r2SCAN+rVV10 gives the reaction Cl* + H* → HCl(g) (recombinative desorption) at two top atoms that face each other across a trough (In-Cl and As-H) on otherwise clean InAs(110) (1.57 nm² cell) (remark: this method missed its lab check on barriers) a reaction barrier of 0.48 eV, a reverse reaction barrier relative to the adsorbed product state of 0.00 eV and an effective energy barrier including the desorption step (largest climb from any state to any later state) of 1.05 eV.
HSE06 gives a substitutional Al impurity at the Si site paired with a substitutional B impurity at the Si site in 3C-carborundum (3C polytype, charge -1, spin 1/2, about Cs symmetry, nucleus: C with 1 B at 1.69 Å, 2 Si at 1.89 Å and 1 Al at 2.12 Å, with the most spin) a smallest-magnitude principal value of the ¹³C hyperfine tensor of -1.73 MHz, an intermediate-magnitude principal value of the ¹³C hyperfine tensor of -1.91 MHz, an A(¹³C) principal value (largest in magnitude) of 114 MHz and a core contribution to A_iso(¹³C) of -44.5 MHz.